First-principles data

Al2NiCo in P4/mmm
functional: MEAM (force field)
ΔH_mix relative to CoAl (Pm-3m) and NiAl (Pm-3m): 68.23 meV atom⁻¹